Simulation summary

We ran WC on monoclinic CdBeSeTe [Cc] (remark: doubtful: it includes the strain energy of another functional's geometry) and found that its mixing enthalpy with respect to I-42d Be2SeTe and I-42d Cd2SeTe is 10.50 meV per atom.

When Be3CdSe2Te2 [C2] is calculated with WC (remark: doubtful: it includes the strain energy of another functional's geometry), the mixing enthalpy with respect to I-42d Be2SeTe and I-42d Cd2SeTe is 27.01 meV per atom.